Simulation summary

compound & space group & system & functional & remark & result \\
\hline
TiCo & No. 221 & - & LDA & not the ground state & density of electronic states g(E) within roughly 0.2 eV on either side of the Fermi level 1.378 states/eV per atom; average Fermi velocity 3.157 10⁵ m/s; largest local magnetic moment (spin contribution) 0.000 μ_B \\
TaW4CN4 & P-6m2 & +2% biaxial strain in the (0001) plane & PBE & doubtful: the k-mesh, or the interpolation on it, may be too coarse & density of electronic states g(E) within roughly 0.2 eV on either side of the Fermi level 0.405 states/eV per atom \\
Ni3Cd3AlAs & No. 25 & 7.5 GPa & r2SCAN & - & density of electronic states g(E) within roughly 0.2 eV on either side of the Fermi level 0.329 states/eV per atom \\
HfWO4 & P4/mmm & - & PBE & - & density of electronic states g(E) within roughly 0.2 eV on either side of the Fermi level 0.773 states/eV per atom \\
MnFePt6 & No. 123 & same cell size and shape as MnFeNi6 & PBEsol & - & density of electronic states g(E) within roughly 0.2 eV on either side of the Fermi level 1.026 states/eV per atom; spin polarisation near the Fermi level -5.40 %; largest local magnetic moment (spin contribution) 3.008 μ_B \\
Zn5Sn & R32 & - & revPBE & - & density of electronic states g(E) within roughly 0.2 eV on either side of the Fermi level 0.280 states/eV per atom \\
ErNiBi & No. 216 & same cell size and shape as ScNiBi & LDA & doubtful & density of electronic states g(E) within roughly 0.2 eV on either side of the Fermi level 5.560 states/eV per atom; spin polarisation near the Fermi level -97.49 % \\
Ti3MoN2 & No. 44 & +1.5% strain along [010], no Poisson relaxation & r2SCAN & - & density of electronic states g(E) within roughly 0.2 eV on either side of the Fermi level 0.701 states/eV per atom \\
Cs2AgAsBr6 & No. 123 & - & WC & - & density of electronic states g(E) within roughly 0.2 eV on either side of the Fermi level 0.134 states/eV per atom \\
HfTi2MoSi4 & No. 47 & - & LAK & - & density of electronic states g(E) within roughly 0.2 eV on either side of the Fermi level 0.492 states/eV per atom \\
CrNb2CN2 & No. 71 & - & PBE & - & density of electronic states g(E) within roughly 0.2 eV on either side of the Fermi level 0.530 states/eV per atom; spin polarisation near the Fermi level 26.29 %; largest local magnetic moment (spin contribution) 2.609 μ_B \\
GeSi3C3Sn & No. 8 & - & PBE & - & density of electronic states g(E) within roughly 0.2 eV on either side of the Fermi level 0.063 states/eV per atom \\
TiTa3 & No. 166 & - & PBE & - & density of electronic states g(E) within roughly 0.2 eV on either side of the Fermi level 1.555 states/eV per atom; average Fermi velocity 3.994 10⁵ m/s \\
PtPdGeSi & No. 6 & - & AM05 & - & density of electronic states g(E) within roughly 0.2 eV on either side of the Fermi level 0.248 states/eV per atom \\
La2HgGeO6 & No. 123 & - & PBEsol & - & density of electronic states g(E) within roughly 0.2 eV on either side of the Fermi level 0.257 states/eV per atom \\
A7 Sb & - & +2.4% strain along [0001], no Poisson relaxation & PBE & doubtful: the k-mesh, or the interpolation on it, may be too coarse & density of electronic states g(E) within roughly 0.2 eV on either side of the Fermi level 0.071 states/eV per atom \\